Calculated properties

Within r²SCAN+D3(BJ), In$_{6}$TeS$_{3}$Se$_{2}$ in Cm is found to have an average electron effective mass of 0.15 mₑ.